Q: What does harmonic transition-state theory on r2SCAN+rVV10//rev-vdW-DF2 give for the splitting of adsorbed C2 into 2 adsorbed carbon atoms on the (10-11) surface of ruthenium (remark: the same calculation in rev-vdW-DF2 missed its lab check on barriers)?
A: The log10 of the rate constant of the forward reaction in s⁻¹ at 200 °C is 7.3, the log10 of the rate constant of the forward reaction in s⁻¹ at 300 °C is 8.3, the log10 of the rate constant of the forward reaction in s⁻¹ at 400 °C is 9.0 and the log10(k_rev/s⁻¹) at 300 °C, per site at unit coverages is -6.9.

Q: What does harmonic transition-state theory on r2SCAN+rVV10//rev-vdW-DF2 give for the step from cyclo[CH(O)CH2CH2CHCHCH2CH2CH]* and O* (initial state) to cyclo[CCH2CH2CH(O)CHCH2CH2CH]* and OH* (final state) on the Rh(111) facet (remark: the same calculation in rev-vdW-DF2 missed its lab check on barriers; the slab's lower magnetic state isn't used)?
A: The common logarithm of the rate constant of the forward reaction in s⁻¹ per site, at 200 °C and unit coverages is 2.1, the common logarithm of the rate constant of the forward reaction in s⁻¹ per site, at 300 °C and unit coverages is 4.1, the common logarithm of the rate constant of the forward reaction in s⁻¹ per site, at 400 °C and unit coverages is 5.5 and the log10(k_rev/s⁻¹) at 300 °C, per site at unit coverages is 1.2.

Q: What does harmonic transition-state theory on optB88-vdW//rev-vdW-DF2 give for CHOH(ads) → HCO(ads) + H(ads) on the Mo(110) surface (remark: the same calculation in rev-vdW-DF2 missed its lab check on barriers)?
A: The log10 of the rate constant of the forward reaction in s⁻¹ at 200 °C is 8.2, the log10 of the rate constant of the forward reaction in s⁻¹ at 300 °C is 9.1, the log10 of the rate constant of the forward reaction in s⁻¹ at 400 °C is 9.8 and the log10(k_rev/s⁻¹) at 300 °C, per site at unit coverages is -4.8.

Task: estimate the harmonic transition-state theory on RPBE//rev-vdW-DF2 result for the surface reaction MoCl5* + H* → MoCl4* + HCl* on the Si-terminated (112) surface of tetragonal MoSi2 (remark: only an estimate, as no saddle converged).
Answer: common logarithm of the rate constant of the forward reaction in s⁻¹ per site, at 200 °C and unit coverages -4.8, common logarithm of the rate constant of the forward reaction in s⁻¹ per site, at 300 °C and unit coverages -1.5, common logarithm of the rate constant of the forward reaction in s⁻¹ per site, at 400 °C and unit coverages 0.8 and log10(k_rev/s⁻¹) at 300 °C, per site at unit coverages 5.0

Q: What does harmonic transition-state theory on RPBE//rev-vdW-DF2 give for the elementary step SiH3I* → SiH3* + I* at the Co/Si-terminated (100) surface of CoSi (remark: it probably has a faster way to split)?
A: The log10 of the rate constant of the forward reaction in s⁻¹ at 200 °C is 9.6, the log10 of the rate constant of the forward reaction in s⁻¹ at 300 °C is 10.1, the log10 of the rate constant of the forward reaction in s⁻¹ at 400 °C is 10.5, the log10(k_rev/s⁻¹) at 300 °C, per site at unit coverages is 9.3 and the reactive sticking coefficient at 300 °C (log10) is 0.0.

Task: estimate the harmonic transition-state theory on rev-vdW-DF2 result for ring opening of adsorbed cyclo[C(CH2CH3)(O)CHCHCHCH] to CH3CH2C(O)CHCHCHCH* on Co(0001) (remark: this method missed its lab check on barriers).
Answer: log10 of the rate constant of the forward reaction in s⁻¹ at 200 °C 8.9, log10 of the rate constant of the forward reaction in s⁻¹ at 300 °C 9.6, log10 of the rate constant of the forward reaction in s⁻¹ at 400 °C 10.1 and log10 kr (s⁻¹) for the reverse reaction at 300 °C 6.9

Task: estimate the harmonic transition-state theory on RPBE//rev-vdW-DF2 result for the step from cyclo[CCH(O)CH2CH2CCHCH2CH2]* and O* (initial state) to cyclo[CCH(O)CH2CH2CCHCH2CH]* and OH* (final state) on the Ir(111) facet.
Answer: common logarithm of the rate constant of the forward reaction in s⁻¹ per site, at 200 °C and unit coverages 3.6, common logarithm of the rate constant of the forward reaction in s⁻¹ per site, at 300 °C and unit coverages 5.3, common logarithm of the rate constant of the forward reaction in s⁻¹ per site, at 400 °C and unit coverages 6.5 and log10(k_rev/s⁻¹) at 300 °C, per site at unit coverages 2.1

Task: estimate the harmonic transition-state theory on RPBE//rev-vdW-DF2 result for splitting of chemisorbed Ti(CH3)2 into adsorbed Ti(CH2)(CH3) and a hydrogen adatom on Si-terminated C54-type TiSi2(111).
Answer: log10 of the rate constant of the forward reaction in s⁻¹ at 200 °C -0.7, log10 of the rate constant of the forward reaction in s⁻¹ at 300 °C 1.4, log10 of the rate constant of the forward reaction in s⁻¹ at 400 °C 2.9 and log10(k_rev/s⁻¹) at 300 °C, per site at unit coverages 3.7

Q: What does harmonic transition-state theory on optB88-vdW//rev-vdW-DF2 give for the reaction Cu(acac)2* → Cu(CH3C(O)CHC(CH2)O)(acac)* + H* on Al-terminated θ-CuAl2(001) precovered with 1.6 acac per nm² (1.83 nm² cell, acac: acetylacetonate) (remark: the same calculation in rev-vdW-DF2 missed its lab check on clean surfaces' barriers; the surface itself rearranges; the layer rearranges into a higher form than its reference, and a lower one may exist; it may split as it lands; may be too fast, as any rise to the separated fragments isn't counted)?
A: The log10 of the rate constant of the forward reaction in s⁻¹ at 200 °C is 2.7, the log10 of the rate constant of the forward reaction in s⁻¹ at 300 °C is 4.3 and the log10 of the rate constant of the forward reaction in s⁻¹ at 400 °C is 5.5.

Task: estimate the harmonic transition-state theory on RPBE//rev-vdW-DF2 result for the reaction SiI2OH* → SiIOH* + I* on Si-terminated Mo3Si(110).
Answer: log10 of the rate constant of the forward reaction in s⁻¹ at 200 °C 10.5, log10 of the rate constant of the forward reaction in s⁻¹ at 300 °C 10.9, log10 of the rate constant of the forward reaction in s⁻¹ at 400 °C 11.1 and log10(k_rev/s⁻¹) at 300 °C, per site at unit coverages 11.2

Task: estimate the harmonic transition-state theory on optB88-vdW//rev-vdW-DF2 result for AlH3F(a) → AlH3(a) + F(a) on the Al-terminated (110) face of Al3Ta (remark: the same calculation in rev-vdW-DF2 missed its lab check on barriers; only an estimate, as no saddle converged).
Answer: log10 of the rate constant of the forward reaction in s⁻¹ at 200 °C 11.0, log10 of the rate constant of the forward reaction in s⁻¹ at 300 °C 11.4, log10 of the rate constant of the forward reaction in s⁻¹ at 400 °C 11.7 and log10(k_rev/s⁻¹) at 300 °C, per site at unit coverages 11.1

Task: estimate the harmonic transition-state theory on RPBE//rev-vdW-DF2 result for Al(CH3)2Br* ⟶ Al(CH3)2* + Br* at the Al-terminated (110) facet of γ-phase TiAl.
Answer: log10 of the rate constant of the forward reaction in s⁻¹ at 200 °C 11.0, log10 of the rate constant of the forward reaction in s⁻¹ at 300 °C 11.2, log10 of the rate constant of the forward reaction in s⁻¹ at 400 °C 11.4 and reactive sticking coefficient at 300 °C (log10) -2.6